compound & symmetry & case & method & remark & result \\
\hline
La3AuAg3 & Imm2, no. 44 & - & PBEsol & - & cell volume per atom 26 Å³/atom \\
PdNi4 & - & (100) thin film, ~7 Å slab cut parallel to {211} of the cubic parent structure, with Pt occupying the outermost Ni sites & WC & - & density of electronic states g(E) within roughly 0.2 eV on either side of the Fermi level 1.702 states/eV per atom; spin polarization near the Fermi level -62.19 %; maximum local spin moment 0.813 μ_B \\
YbMgGe & Pnma, no. 62 & neutral Yb vacancy (VYb), 24-atom simulation cell, with respect to the elemental phases & AM05 & doubtful: it includes the strain energy of another functional's geometry & formation energy E_f 2.8 eV \\
BaCaCoWO6 & F-43m & - & r2SCAN & doubtful: the cell and its end members may not have kept one structure & enthalpy of mixing ΔH_mix from the Fm-3m end members Ba2CoWO6 and Ca2CoWO6 18.50 meV per atom \\
BiSb5Se4S2Te3 & P1, no. 1 & - & r2SCAN & - & calculated band gap Eg 0.9 eV \\
ScInZnSe3 & Cmcm, no. 63 & (110) face, 11.2-Å-thick slab & PBEsol & - & conduction band minimum below the vacuum level 3.8 eV \\
Zr2FeSi2 & C2/m, no. 12 & neutral Fe vacancy (VFe), 30-atom simulation cell, with respect to the elemental phases & LDA & doubtful: it includes the strain energy of another functional's geometry & formation energy E_f 1.9 eV \\
La3Co2Sn7 & P2/m, no. 10 & - & PBEsol & - & density of electronic states g(E) within roughly 0.4 eV on either side of the Fermi level 0.638 states/eV per atom \\